Computed values

Cr₃MoO₁₂ in Pmm2 was studied in DFT (PBEsol), where its DOS near EF (about ±0.4 eV) equals 0.182 states/eV per atom.